At the HSE06 level, the nitrogen-manganese pair (N$_{\mathrm{i}}$–Mn$_{\mathrm{Ga}}$) in wurtzite gallium(III) nitride (P6$_3$mc, No. 186) (charge 0, spin 5/2, about C1 symmetry, nucleus: Ga with 4 N at 1.92 to 1.96 Å, 3.13 Å from the atom with the most spin) (remark: a state with opposed spins is lower; not HSE06's ground state; the isotropic part lacks core polarization) shows a ⁶⁹Ga isotropic hyperfine coupling of 10.6 MHz and a ⁶⁹Ga anisotropic hyperfine parameter b (A∥ = a + 2b) of 0.76 MHz.